Within r2SCAN+U, GaCrVO4Cl (C2/m) is found to have a theoretical density of 4.36 g/cm3 and a ΔE vs. competing phases of 29 meV/atom. Mg4Sn3O10 (P-1, #2) was studied in DFT-r2SCAN, where its theoretical density equals 5.38 g/cm3, its ΔE vs. competing phases equals 32 meV/atom and its atomization energy per atom equals 5.01 eV atom⁻¹. YNiSb (P63mc, #186) was studied in DFT-r2SCAN, where its theoretical density equals 7.11 g/cm3, its ΔE vs. competing phases equals 32 meV/atom and its atomization energy per atom equals 4.73 eV atom⁻¹. Ba5Nb2O9 (I4/mmm, #139) was studied in DFT-HSE06, where its theoretical density equals 6.35 g/cm3 and its ΔE vs. competing phases equals 45 meV/atom. Within r2SCAN+rVV10, ordered Ga0.75Al0.25As (I-42m, #121) is found to have a theoretical density of 4.93 g/cm3, a ΔE vs. competing phases of 3 meV/atom and an atomization energy per atom of 3.61 eV atom⁻¹. Within DFT-r2SCAN, MnGe3O8 (Immm, #71) is found to have a theoretical density of 5.97 g/cm3, a ΔE vs. competing phases of 5 meV/atom and an atomization energy per atom of 4.99 eV atom⁻¹. Measurements on NaBO2 (R-3c) find a density of 2464 kg/m³, or 2.464 g/cm³ (298 K). Within DFT-r2SCAN, NaBO2 (R-3c, #167) is found to have a theoretical density of 2.54 g/cm3 and an atomization energy per atom of 5.67 eV atom⁻¹. In the lab, WSi2 (I4/mmm) shows a density of 9870 kg/m³ (C11b). Within DFT-r2SCAN, tetragonal WSi2 (I4/mmm, #139) is found to have a theoretical density of 9.90 g/cm3, an atomization energy per atom of 6.08 eV atom⁻¹ and a density of states at the Fermi energy of 0.064 per eV per atom. Co3Mn7O11 (Pm, #6) was studied in r2SCAN+U, where its theoretical density equals 5.44 g/cm3 and its ΔE vs. competing phases equals 78 meV/atom. Rh2TeO6 (P42/mnm, #136) was studied in DFT-r2SCAN, where its theoretical density equals 7.27 g/cm3, its ΔE vs. competing phases equals 4 meV/atom and its atomization energy per atom equals 4.34 eV atom⁻¹. Sn2SbSe (R-3m, #166) was studied in r2SCAN+rVV10, where its theoretical density equals 6.65 g/cm3, its ΔE vs. competing phases equals 83 meV/atom, its atomization energy per atom equals 3.27 eV atom⁻¹ and its density of states at the Fermi energy equals 0.62 per eV per atom. Within r2SCAN+D4, Y2Bi2Te3 (R-3m) is found to have a theoretical density of 6.54 g/cm3, a ΔE vs. competing phases of 70 meV/atom and a density of states at the Fermi energy of 0.234 per eV per atom. Co3BeSi4 (R-3m) was studied in DFT-r2SCAN, where its theoretical density equals 5.37 g/cm3, its ΔE vs. competing phases equals 30 meV/atom, its atomization energy per atom equals 4.97 eV atom⁻¹ and its density of states at the Fermi energy equals 0.44 per eV per atom. Ba2AuP (Fm-3m) was studied in r2SCAN+rVV10, where its theoretical density equals 6.98 g/cm3. TiP2Se6 (R3, #146) was studied in r2SCAN+rVV10, where its theoretical density equals 4.18 g/cm3, its ΔE vs. competing phases equals -39 meV/atom and its atomization energy per atom equals 3.64 eV atom⁻¹. CsCuPTeSe2 (P21/c) was studied in DFT-r2SCAN, where its theoretical density equals 4.49 g/cm3, its ΔE vs. competing phases equals 28 meV/atom and its atomization energy per atom equals 3.10 eV atom⁻¹. Ca3Co2O7 (Cmc21) was studied in DFT-r2SCAN, where its theoretical density equals 4.49 g/cm3, its ΔE vs. competing phases equals 45 meV/atom and its atomization energy per atom equals 5.15 eV atom⁻¹. K3SbTe3 (P213, #198) was studied in r2SCAN+rVV10, where its theoretical density equals 3.78 g/cm3, its ΔE vs. competing phases equals -56 meV/atom and its atomization energy per atom equals 2.80 eV atom⁻¹. NiPtS2 (P42/m, #84) was studied in DFT-r2SCAN, where its theoretical density equals 8.29 g/cm3 and its ΔE vs. competing phases equals 42 meV/atom. Within DFT-r2SCAN, FeCo2Ni3 (Cmmm) is found to have a theoretical density of 8.95 g/cm3, a ΔE vs. competing phases of 27 meV/atom, an atomization energy per atom of 4.75 eV atom⁻¹ and a density of states at the Fermi energy of 0.69 per eV per atom. Within DFT-r2SCAN, La2Tc3Ni (R-3m) is found to have a theoretical density of 9.24 g/cm3, a ΔE vs. competing phases of 76 meV/atom, an atomization energy per atom of 5.24 eV atom⁻¹ and a density of states at the Fermi energy of 0.99 per eV per atom. When TeO2 (P41212) is measured, the cohesive energy is 241.8 kcal/mol. When TeO2 (paratellurite, P43212) is measured, the density is 6.018 g/cm³ (X-ray). Within DFT-r2SCAN, TeO2 (P-3m1, #164) is found to have a theoretical density of 5.65 g/cm3, a ΔE vs. competing phases of 604 meV/atom and an atomization energy per atom of 3.10 eV atom⁻¹. Within r2SCAN+rVV10, InGaSe3 (R3m, #160) is found to have a theoretical density of 5.51 g/cm3, a ΔE vs. competing phases of 22 meV/atom and an atomization energy per atom of 3.43 eV atom⁻¹. half-Heusler MgAgSb was studied in DFT-r2SCAN, where its theoretical density equals 6.12 g/cm3, its ΔE vs. competing phases equals 20 meV/atom, its atomization energy per atom equals 2.64 eV atom⁻¹ and its density of states at the Fermi energy equals 0.13 per eV per atom. NdBiBr (P4/nmm, #129) was studied in r2SCAN+rVV10, where its theoretical density equals 7.82 g/cm3, its ΔE vs. competing phases equals 233 meV/atom and its density of states at the Fermi energy equals 0.42 per eV per atom. Within DFT-r2SCAN, Ba4FeZnN2 (P4/mmm) is found to have a theoretical density of 5.26 g/cm3, a ΔE vs. competing phases of 106 meV/atom, an atomization energy per atom of 3.37 eV atom⁻¹ and a density of states at the Fermi energy of 0.62 per eV per atom. Within r2SCAN+rVV10, LiIn2GeSb (R3m) is found to have a theoretical density of 5.44 g/cm3, a ΔE vs. competing phases of 17 meV/atom, an atomization energy per atom of 3.01 eV atom⁻¹ and a density of states at the Fermi energy of 0.00 per eV per atom. orthorhombic LaTiO3 was studied in r2SCAN+U, where its theoretical density equals 6.18 g/cm3 and its ΔE vs. competing phases equals -69 meV/atom. Within r2SCAN+U, CsCuO (Cmcm, #63) is found to have a theoretical density of 4.53 g/cm3 and a ΔE vs. competing phases of -55 meV/atom. SiO(SeO3) (Pnma, #62) was studied in r2SCAN+rVV10, where its theoretical density equals 3.23 g/cm3, its ΔE vs. competing phases equals 79 meV/atom and its atomization energy per atom equals 4.95 eV atom⁻¹. AlS2 (R3m) was studied in rev-vdW-DF2, where its theoretical density equals 2.78 g/cm3, its ΔE vs. competing phases equals 384 meV/atom and its density of states at the Fermi energy equals 0.60 per eV per atom. Within r2SCAN+rVV10, AlSiS3 (P-31m, #162) is found to have a theoretical density of 2.56 g/cm3, a ΔE vs. competing phases of 47 meV/atom and an atomization energy per atom of 4.48 eV atom⁻¹.